{"formula": "VCl4 adsorbed on hydroxylated α-Al2O3(0001), with 15.3 bridging OH per nm²", "case": "coverage 0.73 per nm², intact", "xc": "r2SCAN+rVV10", "remark": "a bond of the surface opens", "Q_Bader(adsorbate), net [e]": -0.53, "shift in the local vacuum level above the surface upon adsorption [eV]": 2.07, "absolute Hirshfeld spin moment of the adsorbate [Bohr magnetons]": 1.07}
{"formula": "NO bound to hydroxylated monoclinic ZrO2(-111), areal density of bridging OH 4.5/nm²", "case": "0.75 intact molecules per nm²", "xc": "r2SCAN+rVV10", "Q_Bader(adsorbate), net [e]": -0.05, "shift in the local vacuum level above the surface upon adsorption [eV]": -0.07, "absolute Hirshfeld spin moment of the adsorbate [Bohr magnetons]": 0.94}
{"formula": "acac adsorbed on Ru(0001)", "case": "acac: acetylacetonate", "xc": "rev-vdW-DF2", "adsorbate net charge from Bader charge analysis [e]": -1.05, "adsorption-induced work function change at a coverage of one adsorbate per 1.02 nm² [eV]": -0.77, "top harmonic vibrational frequency of the adsorbed species [cm^-1]": 3060}
{"formula": "Mo(N(CH3)2)3 adsorbed on Si-terminated Mo5Si3(110)", "xc": "rev-vdW-DF2", "adsorbate net charge from Bader charge analysis [e]": -0.25, "adsorption-induced work function change at a coverage of one adsorbate per 1.68 nm² [eV]": -1.05, "top harmonic vibrational frequency of the adsorbed species [cm^-1]": 3033}
{"formula": "Ti(C5Me5)(OMe)3 adsorbed on α-cristobalite SiO2(101) with 4.9 single silanols per nm²", "case": "coverage 0.61 per nm², intact", "xc": "r2SCAN+rVV10", "Q_Bader(adsorbate), net [e]": 0.10, "shift in the local vacuum level above the surface upon adsorption [eV]": -1.17}
{"formula": "Al(CH3)2Cl2/Al3Ti(110) (Al-terminated)", "xc": "rev-vdW-DF2", "adsorbate net charge from Bader charge analysis [e]": -0.94, "adsorption-induced work function change at a coverage of one adsorbate per 1.4 nm² [eV]": 0.23, "top harmonic vibrational frequency of the adsorbed species [cm^-1]": 3014}
{"formula": "SiMe3(OH) adsorbed on bare Mo(110)", "case": "0.89 intact molecules per nm²", "xc": "r2SCAN+rVV10", "Q_Bader(adsorbate), net [e]": -0.05, "adsorption-induced work function change [eV]": -1.02}
{"formula": "CH3CH adsorbed on the Rh(111) surface", "xc": "rev-vdW-DF2", "remark": "some starts fell apart, so it may be short-lived", "adsorbate net charge from Bader charge analysis [e]": -0.17, "adsorption-induced work function change at a coverage of one adsorbate per 1.01 nm² [eV]": -0.51, "top harmonic vibrational frequency of the adsorbed species [cm^-1]": 3006}
{"formula": "tris(N,N'-diisopropylformamidinato)yttrium adsorbed on bare Cu(111)", "case": "coverage 0.67 per nm², intact", "xc": "r2SCAN+rVV10", "Q_Bader(adsorbate), net [e]": -0.03, "adsorption-induced work function change [eV]": -0.80}
{"formula": "CH3CH(CH3)NCH adsorbate on the Al/Co-terminated CoAl(110) facet", "xc": "rev-vdW-DF2", "adsorbate net charge from Bader charge analysis [e]": -0.99, "adsorption-induced work function change at a coverage of one adsorbate per 0.91 nm² [eV]": -0.79, "top harmonic vibrational frequency of the adsorbed species [cm^-1]": 3019}
{"formula": "CH3C(CH2)(CH3)NH2 adsorbate on the N/Ti-terminated TiN(100) facet", "xc": "rev-vdW-DF2", "adsorbate net charge from Bader charge analysis [e]": -0.52, "adsorption-induced work function change at a coverage of one adsorbate per 1.07 nm² [eV]": -0.14, "top harmonic vibrational frequency of the adsorbed species [cm^-1]": 3379}
{"formula": "Al(C2H5)(acetylacetonate) adsorbed on Al/Ir-terminated IrAl(110)", "case": "acac: acetylacetonate", "xc": "rev-vdW-DF2", "adsorbate net charge from Bader charge analysis [e]": -0.46, "adsorption-induced work function change at a coverage of one adsorbate per 1.79 nm² [eV]": -0.48, "top harmonic vibrational frequency of the adsorbed species [cm^-1]": 3030}
{"formula": "Si-terminated IrSi(011) with an adsorbed P atom (axes b < a < c)", "xc": "rev-vdW-DF2", "adsorbate net charge from Bader charge analysis [e]": -0.55, "adsorption-induced work function change at a coverage of one adsorbate per 1.57 nm² [eV]": 0.01, "top harmonic vibrational frequency of the adsorbed species [cm^-1]": 315}
{"formula": "adsorbed H2O on an unsupported WSe2 monolayer", "case": "0.66 intact molecules per nm²", "xc": "r2SCAN+rVV10", "Q_Bader(adsorbate), net [e]": -0.01, "shift in the local vacuum level above the surface upon adsorption [eV]": 0.21}
{"formula": "Mo(CO)6 adsorbed on Si(111)-(1×1)-H with monolayer H termination of the top Si atoms", "case": "0.87 intact molecules per nm²", "xc": "r2SCAN+rVV10", "Q_Bader(adsorbate), net [e]": -0.03, "shift in the local vacuum level above the surface upon adsorption [eV]": -0.03}
{"formula": "NH3* on F-precovered Ir(111), 7.8 F nm⁻²", "case": "cell cross-section 1.03 nm^2", "xc": "rev-vdW-DF2", "adsorbate net charge from Bader charge analysis [e]": 0.39, "work function change upon adsorption, ΔΦ [eV]": -0.65, "top harmonic vibrational frequency of the adsorbed species [cm^-1]": 3282}
{"formula": "SiH3(NMe2) adsorbed on a free monolayer of MoS2, with one top S in 16 missing", "case": "0.72 intact molecules per nm²", "xc": "r2SCAN+rVV10", "Q_Bader(adsorbate), net [e]": 0.03, "shift in the local vacuum level above the surface upon adsorption [eV]": -0.20}
{"formula": "CH3CH2CH2CH2 adsorbate on the Al/Rh-terminated RhAl(110) facet", "xc": "rev-vdW-DF2", "adsorbate net charge from Bader charge analysis [e]": -0.19, "adsorption-induced work function change at a coverage of one adsorbate per 1.01 nm² [eV]": -0.46, "top harmonic vibrational frequency of the adsorbed species [cm^-1]": 3007}
{"formula": "SiBr2Cl on the Si-terminated (111) surface of C54-phase TiSi2", "xc": "rev-vdW-DF2", "adsorbate net charge from Bader charge analysis [e]": -0.53, "adsorption-induced work function change at a coverage of one adsorbate per 1.36 nm² [eV]": 0.60, "top harmonic vibrational frequency of the adsorbed species [cm^-1]": 449}
{"formula": "clean Si-Co-Si trilayer-terminated CoSi2(111) with adsorbed TiCl4", "case": "0.91 intact molecules per nm²", "xc": "r2SCAN+rVV10", "remark": "at best metastable, as a reacted form is lower in r2SCAN+rVV10", "Q_Bader(adsorbate), net [e]": -0.69, "adsorption-induced work function change [eV]": 0.08}
{"formula": "CoO(N,N'-dimethylacetamidinate) adsorbed on Co(0001)", "case": "Me-amd: N,N'-dimethylacetamidinate", "xc": "rev-vdW-DF2", "adsorbate net charge from Bader charge analysis [e]": -1.01, "adsorption-induced work function change at a coverage of one adsorbate per 0.85 nm² [eV]": -1.59, "top harmonic vibrational frequency of the adsorbed species [cm^-1]": 3037}
{"formula": "Ta(NtBu)(NEt2)3 adsorbed on 4H-SiC(0001), with one OH on each top Si atom", "case": "0.56 intact molecules per nm²", "xc": "r2SCAN+rVV10", "remark": "an idealized termination", "Q_Bader(adsorbate), net [e]": 0.03, "shift in the local vacuum level above the surface upon adsorption [eV]": -0.11}
{"formula": "β-Si3N4(0001) with 6.0 Cl and 6.0 NH per nm² and adsorbed HfCl4", "case": "0.67 intact molecules per nm²", "xc": "r2SCAN+rVV10", "Q_Bader(adsorbate), net [e]": 0.01, "shift in the local vacuum level above the surface upon adsorption [eV]": -0.03}
{"formula": "GaMe3/Al(111) (bare surface)", "case": "0.91 intact molecules per nm²", "xc": "r2SCAN+rVV10", "remark": "at best metastable, as a reacted form is lower in r2SCAN+rVV10; some Bader basins are ill defined", "Q_Bader(adsorbate), net [e]": -0.32}
{"formula": "EtSH adsorbed on bare θ-TaN(0001), ending in Ta", "case": "1.12 intact molecules per nm²", "xc": "r2SCAN+rVV10", "remark": "the surface is metastable, as it has a lower form; at best metastable, as a reacted form is lower in r2SCAN+rVV10", "Q_Bader(adsorbate), net [e]": -0.41, "adsorption-induced work function change [eV]": -1.16}
{"formula": "adsorbed MoO2Cl2 on unpassivated Ge(100) with a p(2×2) buckled-dimer reconstruction", "case": "0.78 intact molecules per nm²", "xc": "r2SCAN+rVV10", "Q_Bader(adsorbate), net [e]": -0.64, "shift in the local vacuum level above the surface upon adsorption [eV]": 0.42}
{"formula": "PF2/PtSi(011), Si-terminated, axes b < a < c", "xc": "rev-vdW-DF2", "adsorbate net charge from Bader charge analysis [e]": -0.53, "adsorption-induced work function change at a coverage of one adsorbate per 1.58 nm² [eV]": 0.05, "top harmonic vibrational frequency of the adsorbed species [cm^-1]": 763}
{"formula": "clean anatase TiO2(101) with adsorbed SiH3(NiPr2)", "case": "0.86 intact molecules per nm²", "xc": "r2SCAN+rVV10", "Q_Bader(adsorbate), net [e]": 0.08, "shift in the local vacuum level above the surface upon adsorption [eV]": -0.64}
{"formula": "atomic H adsorbed on hydroxylated bixbyite In2O3(111), with 3.4 bridging OH per nm²", "case": "coverage 0.56 per nm²", "xc": "r2SCAN+rVV10", "remark": "a self-trapped state could be lower; the gap nearly closes, so it's sensitive to the cell and method", "Q_Bader(adsorbate), net [e]": 0.57, "shift in the local vacuum level above the surface upon adsorption [eV]": -0.36, "absolute Hirshfeld spin moment of the adsorbate [Bohr magnetons]": 0.00}
{"formula": "SiH2(NHtBu)2 adsorbed on Si0.5Ge0.5(100)-(2×1), with one Cl on each dimer atom", "case": "0.41 intact molecules per nm²", "xc": "r2SCAN+rVV10", "remark": "one random arrangement of the alloy", "Q_Bader(adsorbate), net [e]": 0.01, "shift in the local vacuum level above the surface upon adsorption [eV]": 0.00}
{"formula": "adsorbed Cl atom on the bare (100) surface of MgO", "case": "coverage of 0.71 nm⁻²", "xc": "r2SCAN+rVV10", "Q_Bader(adsorbate), net [e]": -0.52, "shift in the local vacuum level above the surface upon adsorption [eV]": 0.52, "absolute Hirshfeld spin moment of the adsorbate [Bohr magnetons]": 0.45}
{"formula": "Ti(CH3CH(CH3)O)2 adsorbed on Al-terminated γ-TiAl(110)", "xc": "rev-vdW-DF2", "adsorbate net charge from Bader charge analysis [e]": -0.61, "adsorption-induced work function change at a coverage of one adsorbate per 1.37 nm² [eV]": -0.91, "top harmonic vibrational frequency of the adsorbed species [cm^-1]": 3014}